Q: What does r2SCAN+rVV10 give for YAl₃Se₆ (P2₁/c)?
A: The density is 4.32 g/cm³, the energy above competing phases is 8 meV/atom and the cohesive energy is 4.47 eV/atom.

Q: What does r2SCAN+U give for Ca3Co2O5 (C2/m)?
A: The largest atomic moment is 2.64 μB, the magnetisation is 0.00 T and the lead of parallel spins over the best other order is -8 meV per magnetic atom.

Task: estimate the DFT (r2SCAN) result for Nb₃Ir (Pm3̄n).
Answer: shear modulus 111 GPa and Young's modulus 288 GPa

Q: What does r2SCAN+U give for a (0001)-oriented surface of Fe₃GaRh₂O₉ (P6₃/mcm) (remark: may be polar)?
A: The surface energy is 0.83 J/m2.

Task: estimate the DFT (r2SCAN) result for Fe₁₁Co₂Pd₃ (Pm3̄m).
Answer: formation energy -0.04 eV/atom

Task: estimate the hybrid DFT (HSE06) result for RbTlI₂Br₂ (Ama2).
Answer: formation energy -0.96 eV/atom

Task: estimate the derived from the RPA on formation and cohesion (on r2SCAN's orbitals) result for CuHgF₇ (C2/c).
Answer: formation energy per F atom by the RPA -1.29 eV

Q: What does DFT (r2SCAN) give for NbVO₄F₂ (P2₁/c)?
A: The volume is 15.8 Å³/atom.

Q: What does DFT (r2SCAN) give for Tl₅PbSi₃ (C2/c)?
A: The volume is 27.1 Å³/atom.

Q: What does DFT (r2SCAN) give for a (201)-oriented surface of V₃CoNi₂Si₃ (P2₁/c)?
A: The surface energy is 2.47 J/m2.

Task: estimate the DFT (r2SCAN) result for Mn₂RhGe (P4/mmm).
Answer: density 8.42 g/cm³, energy above competing phases 55 meV/atom, cohesive energy 4.31 eV/atom and states at Fermi level 0.58 per eV per atom

Task: estimate the r2SCAN+rVV10 result for MoNSeO7 (P21).
Answer: formation energy -1.11 eV/atom

Q: What does DFT (r2SCAN) give for a (100)-oriented surface of silver titanate (Ag₂TiO₃) (Cmc2₁)?
A: The ionization potential is 5.59 eV.

Task: estimate the DFT (r2SCAN) result for La₃V₄Fe₃ (P6₃/mmc).
Answer: magnetic moment 0.23 μB/atom

Task: estimate the DFT (r2SCAN) result for Co₂NbSi (I4/mmm).
Answer: magnetic moment 0.75 μB/atom

Task: estimate the DFT (r2SCAN) result for Sr2NdOsO6 (C2/m) (remark: 4f moments left out).
Answer: largest atomic moment 1.39 μB, magnetisation 0.00 T and lead of parallel spins over the best other order -42 meV per magnetic atom

Task: estimate the r2SCAN+rVV10 result for InReS₃ (I4̄m2).
Answer: volume 22.2 Å³/atom

Q: What does DFT (r2SCAN) give for a (110)-oriented surface of Mo₃Cr (P4/nmm)?
A: The surface energy is 2.81 J/m2.

Task: estimate the r2SCAN+rVV10 result for ScMnInBi3 (P3m1).
Answer: formation energy -0.28 eV/atom

Q: What does r2SCAN+rVV10 give for Hf₃Te₅ (C2/m) (nonmagnetic calculation)?
A: The volume is 28.7 Å³/atom.

Task: estimate the AFQMC on cohesion (with the RPA's size correction) result for AgZrNS (Pmn21).
Answer: cohesive energy by AFQMC 5.44 eV per atom and share of the cohesive energy that comes from correlation 41 %

Q: What does r2SCAN+DMFT at 600 K with a fixed double counting give for CoPdZn2 (I4/mmm) (double counting: fixed, bands: r2scan, kelvin: 600)?
A: The magnetic ions' share of the states at the poorer edge of the gap by DMFT, taken as 0 if there is no gap or a wide band sets it is 0.00 %.

Task: estimate the r2SCAN+rVV10 result for AgNbS₂ (P6̄m2).
Answer: density 5.83 g/cm³, cohesive energy 4.97 eV/atom and states at Fermi level 0.096 per eV per atom

Task: estimate the DFT (r2SCAN) result for a (001)-oriented surface of Ti₄CrMnInAl (P4/mmm).
Answer: surface energy 1.61 J/m2